Computed values

With r2SCAN, we obtain for InAgLi2(110) surface (space group F-43m, no. 216) (slab thickness = 11.5 Å) an electronic density of states near the Fermi level (within about 0.2 eV) of 0.387 states/eV per atom.
Calculations on CoTiSi(001) surface (space group Pnma, no. 62) (slab thickness = 13.8 Å) with r2SCAN yield an electronic density of states near the Fermi level (within about 0.2 eV) of 0.963 states/eV per atom.
Calculations on Pt (space group Fm-3m) with LDA yield an electronic density of states near the Fermi level (within about 0.2 eV) of 1.784 states/eV per atom and a mean carrier speed at the Fermi energy of 4.327 10⁵ m/s.
With PBE+D3(BJ), we obtain for the (11-20) surface of ZnPbNP (space group P3m1) (5.7 Å film) (remark: doubtful) an electronic density of states near the Fermi level (within about 0.2 eV) of 0.278 states/eV per atom.
Calculations on MnP-type nickel germanide(001) surface (slab thickness = 8.5 Å) with PBE (remark: doubtful) yield an electronic density of states near the Fermi level (within about 0.2 eV) of 0.470 states/eV per atom.
Calculations on a (101) slab of diiron boride (Fe2B) (space group I4/mcm, no. 140) (slab thickness = 6.4 Å) with LDA yield an electronic density of states near the Fermi level (within about 0.2 eV) of 0.790 states/eV per atom, a spin polarisation in the vicinity of the Fermi level of -34.50 % and a largest on-site spin moment of 2.671 μB.
Calculations on ordered Ge0.5Si0.5P(010) surface (space group Cm, no. 8) (slab thickness = 5.2 Å) with LDA yield an electronic density of states near the Fermi level (within about 0.2 eV) of 0.489 states/eV per atom.
Calculations on In3Lu(111) surface (space group Pm-3m, no. 221) (slab thickness = 7.8 Å) with revPBE+D3(BJ) (remark: doubtful) yield an electronic density of states near the Fermi level (within about 0.2 eV) of 0.557 states/eV per atom.
Calculations on the (110) surface of Au (space group Fm-3m) (7.2 Å film) with PBE yield an electronic density of states near the Fermi level (within about 0.2 eV) of 0.321 states/eV per atom.
Calculations on the (110) surface of B2 AuZn (space group Pm-3m) (13.5 Å film) with WC yield an electronic density of states near the Fermi level (within about 0.2 eV) of 0.305 states/eV per atom.
Calculations on CoNiSnSi (space group P4mm) with PBE (remark: doubtful) yield an electronic density of states near the Fermi level (within about 0.2 eV) of 0.622 states/eV per atom.
Calculations on NiTiSi2(100) surface (space group Pmn21, no. 31) (slab thickness = 3.8 Å) with PBEsol yield an electronic density of states near the Fermi level (within about 0.2 eV) of 0.580 states/eV per atom.